* Ca2MgO3(001) slab in Immm, slab thickness = 9.8 Å: r2SCAN+D4 surface formation energy 1.7 J/m2
* Sc8InS4 in I4/m, (101) surface, 3.4 Å film: r²SCAN surface formation energy 1.2 J/m2
* AuAg2In(10-10) slab in P-3m1, slab thickness = 13.1 Å: r²SCAN surface formation energy 0.5 J/m2
* Ca3PtGa3Sn2(10-10) slab in P-62m, slab thickness = 12.5 Å: HSE06 (remark: doubtful: it includes the strain energy of another functional's geometry) surface formation energy 0.8 J/m2
* B4P3As in P3m1, (11-20) surface, 6.5 Å film: LDA (remark: doubtful: it includes the strain energy of another functional's geometry) surface formation energy 1.9 J/m2
* KLiS in P63/mmc, (11-20) surface, 10.4 Å film: r²SCAN surface formation energy 0.5 J/m2
* CaMnF6 in C2/m, (100) surface, 7.8 Å film: HSEsol (remark: doubtful: it includes the strain energy of another functional's geometry) surface formation energy 0.3 J/m2
* MnAuO3 in P21/m, (100) surface, 13.3 Å film: PET-OMat-S (machine-learned potential) (remark: not the ground state) surface formation energy 1.0 J/m2
* Ti5NbIr6(001) slab in Immm, slab thickness = 12.2 Å: MACE-MPA-0 (machine-learned potential) surface formation energy 2.4 J/m2
* Sc3Cu(010) slab in Immm, slab thickness = 9.5 Å: LDA (remark: doubtful: it includes the strain energy of another functional's geometry) surface formation energy 1.3 J/m2
* Fe7Co2(10-10) slab in P-3m1, slab thickness = 3.4 Å: PBEsol+SOC surface formation energy 2.9 J/m2
* La3AuS6(110) slab in P-1, slab thickness = 7.1 Å: PBEsol surface formation energy 0.6 J/m2
* Ta2WMo(110) slab in P4/mmm, slab thickness = 9.1 Å: EAM (force field) surface formation energy 2.2 J/m2
* CaAuInGa(110) slab in Cmc21, slab thickness = 12.5 Å: r²SCAN surface formation energy 0.9 J/m2
* MnBiS2Br(100) slab in C2/m, slab thickness = 18.7 Å: PET-OMat-S (machine-learned potential) (remark: not the ground state) surface formation energy 0.3 J/m2
* YCu4(001) slab in I4/mmm, slab thickness = 4.4 Å: HSE06 (remark: doubtful: it includes the strain energy of another functional's geometry) surface formation energy 1.1 J/m2
* Cr2Mn(11-20) slab in P-3m1, slab thickness = 9.8 Å: r2SCAN+rVV10 surface formation energy 3.8 J/m2
* BaPdP in P63/mmc, (11-20) surface, 10.4 Å film: HISS+SOC (remark: doubtful: it includes the strain energy of another functional's geometry) surface formation energy 0.9 J/m2
* NbCuSn(010) slab in Pnma, slab thickness = 7.8 Å: r²SCAN surface formation energy 1.7 J/m2
* Y6PdBi2(10-10) slab in P-62m, slab thickness = 14.5 Å: HSE12s (remark: doubtful: it includes the strain energy of another functional's geometry) surface formation energy 0.8 J/m2
* TaMn4Al3 in P4/mmm, (110) surface, 10.6 Å film: r2SCAN+rVV10 surface formation energy 2.0 J/m2
* KTe(11-20) slab in P63/mmc, slab thickness = 11.1 Å: HSE06 surface formation energy 0.2 J/m2
* SrCu2SiS4(100) slab in I-42m, slab thickness = 6.1 Å: r2SCAN+SOC (remark: doubtful: it includes the strain energy of another functional's geometry) surface formation energy 0.4 J/m2
* rock-salt SnTe in Fm-3m, (11-20) surface, 13.3 Å film: r²SCAN (remark: doubtful: it includes the strain energy of another functional's geometry) surface formation energy 0.2 J/m2